Calculated properties

r²SCAN run on rhombohedral Au3 Cu1 [R-3m] finished: DOS near EF (about ±0.2 eV) = 0.275 states/eV per atom, mean carrier speed at the Fermi energy = 12.53 10⁵ m/s
HSE12 run on monoclinic Cl2 Se2 Th1 [C2/m], free-standing 2D crystal, 3L finished: E_vac − E_VBM = 6.52 eV
HSE06 run on Au1 Cs1 Te1, (001) slab, thickness ≈ 14 Å, Rb substituted for the outermost Cs finished: E_vac − E_VBM = 4.27 eV
PET-OMat-S (machine-learned potential) run on cubic Al1 Ni1 Pd1 Ti1 [F-43m], neutral titanium on the nickel site, 32-atom supercell, elemental reference states finished: formation energy = 0.91 eV
PBEsol run on cubic Ba2 Ca1 Fe1 O6 [Fm-3m], neutral vacancy on the barium sublattice, 30-atom supercell, elemental reference states finished: formation energy = 8.71 eV
HSE12 run on laurionite-type BaHOCl(010) surface, thickness t = 7.1 Å finished: theoretical Eg^dir = 5.880 eV
HSE06 run on tetragonal VIr, substitutional tin impurity at the iridium site, 1 out of 16 finished: DOS near EF (about ±0.4 eV) = 0.555 states/eV per atom
SevenNet-0 (machine-learned potential) run on monoclinic In2 Sc3 Se6(010) surface [C2/m], thickness t = 11.5 Å finished: surface energy per unit area = 0.58 J m-2
r²SCAN run on MnGa2S2Se2 [P1], In substituting for Ga (site 2 of 2), 1 in 10 finished: cell length a = 5.596 Å, cell length b = 5.628 Å, cell length c = 6.578 Å, average nearest-neighbor distance at the 4-coordinate dopant site = 2.530 Å, relative change in volume per atom = 1.579 %
LDA run on damiaoite (PtIn2), substitutional chromium impurity at the platinum site, 1 out of 8 (remark: doubtful: it includes the strain energy of another functional's geometry) finished: energy of substitution = 3.46 eV
SG4 run on HfTaC2 [P4/nmm], (110) surface, 4.5 Å film finished: work function φ = 3.06 eV
HSE06 run on tetragonal Cu2 La1 O4 [I41/a], neutral vacancy on the lanthanum sublattice, 28-atom supercell, elemental reference states (remark: doubtful: it includes the strain energy of another functional's geometry) finished: formation energy = 11.93 eV
PBEsol run on tetragonal Ga1 Mo1 O4(110) surface [I41md], thickness t = 6.9 Å (remark: doubtful) finished: surface energy per unit area = 0.85 J m-2
PBEsol run on trigonal Cd1 S2 Te1 Zn2 [P3m1] (remark: without LO-TO splitting) finished: highest Γ-point phonon frequency = 319 cm-1
PBEsol+U run on monoclinic Nb2 O8 Ti1 Zn1 [P2], neutral titanium interstitial, 24-atom host supercell finished: net spin magnetic moment per cell = 2 Bohr magnetons, max. atomic spin moment ms = 0.808 Bohr magnetons
r²SCAN run on orthorhombic At3 Ca1 Cs1 [Cmcm], substitutional iodine impurity at the astatine site (4-fold site), 8.33% I substitution finished: cell length a = 4.782 Å, cell length b = 16.26 Å, cell length c = 12.38 Å, average nearest-neighbor distance at the 2-coordinate dopant site = 3.147 Å, relative change in volume per atom = -0.502 %
vdW-DF-cx run on triclinic Bi1 Cl4 Se1 Te1 [P-1] (remark: doubtful: it includes the strain energy of another functional's geometry) finished: enthalpy of mixing ΔH_mix from the P-1 end members BiTe2Cl4 and BiSe2Cl4 = -21.00 meV per atom
RPA@r2SCAN run on Cs2AlH4F [P4/mmm] finished: enthalpy of mixing ΔH_mix from the P4/mmm end members Cs2AlF5 and Cs2AlH5 = 19.43 meV per atom
r2SCAN+SOC run on Ca2Au3InGa4 [P-4m2], Zn substituting for In, 1 in 4 finished: DOS near EF (about ±0.4 eV) = 0.375 states/eV per atom
PBEsol run on tetragonal Ga6 Ir4 Y1 [I-42m] finished: bulk modulus = 151 GPa
HISS run on orthorhombic Ag2 F8 Ga1 Ni1 [Cmmm], substitutional palladium impurity at the silver site, 1 out of 4 (remark: doubtful: the cell isn't fully relaxed) finished: DOS near EF (about ±0.4 eV) = 0.000 states/eV per atom, net spin magnetic moment per cell = 1 Bohr magnetons, max. atomic spin moment ms = 1.804 Bohr magnetons
PBEsol run on orthorhombic B1 Rh2(001) surface [Pnnm], thickness t = 4.7 Å finished: surface energy per unit area = 2.91 J m-2
vdW-DF3-opt1 run on Ru5Ni [R32], Co substituting for Ni, 1 in 4 finished: DOS near EF (about ±0.4 eV) = 0.988 states/eV per atom
r²SCAN run on W3RhB3 [Cmcm], neutral W vacancy (4-fold site), 42-atom cell, from the pure elements finished: formation energy = 2.06 eV